DFT results

When Ca2PtSi (#38) is calculated with r²SCAN, the V/N is 25 Å^3/atom.